Q: What does r2SCAN+rVV10 give for K3LiCe3S8 [R-3m]?
A: The shortest Ce–S bond length is 2.70 Å, the shortest Li–S bond length is 2.79 Å and the shortest K–S bond length is 3.14 Å.